Bi2WO10Te2 (C2/c), Er replacing Bi by r2SCAN+rVV10 with HSE06 band edges -> free-to-bound emission linewidth at 300 K (electron capture in charge state +1) 0.67 eV
β-bismuth tetratitanate, vacant Ti site, Wyckoff 4i, at 0.12 0 0.53 in direct coordinates by r2SCAN with HSE06 band edges (remark: By its imaginary polar vibration the perfect crystal would distort at 0 K, and these numbers are for the undistorted form) -> (+2/+1) level relative to the valence band maximum 0.86 eV, (+2/+1) level's depth below the conduction band minimum 2.67 eV, (+1/0) level relative to the valence band maximum 0.92 eV, (+1/0) level's depth below the conduction band minimum 2.61 eV, (0/-4) level relative to the valence band maximum 1.12 eV, (0/-4) level's depth below the conduction band minimum 2.40 eV
BiAsS3(100) (Pnma), S-terminated, with As (out of AsS), S, S (out of AsS) and 2 Bi beneath, from the bulk band edges by HSE06 -> IP 6.28 eV
Ti2TeS6 (C2/m) by r2SCAN+rVV10 -> ionisation energy of the monolayer 6.00 eV, monolayer electron affinity 5.49 eV, layer thickness z_max − z_min from atomic coordinates 2.93 Å, layer strain upon isolation from the bulk 0.0 %, basal spacing of the crystal 5.92 Å, shortest interatomic distance between layers 3.43 Å
LiB13C2 (Imma), N replacing C, under the most favorable growth conditions for the defect by r2SCAN with HSE06 band edges -> defect formation energy E^f for a mid-gap Fermi level 0.76 eV
CuPt2S4 (P2/m), (010) surface, ending in Pt over 2 S, from the bulk band edges by HSE06 -> E_vac − E_CBM 4.71 eV
Li6HoB3O9 (P2_1/c), N replacing O, Wyck. 4e, frac. coords 0.35 0.69 0.16, defect's lowest-energy growth limit by r2SCAN with HSE06 band edges -> defect formation energy E^f for a mid-gap Fermi level 1.85 eV
GaNdBaO4 (P2_12_12_1), K replacing Ba by r2SCAN with HSE06 band edges (remark: 4f levels left out) -> (0/-1) level relative to the valence band maximum 0.91 eV, (0/-1) level's depth below the conduction band minimum 4.57 eV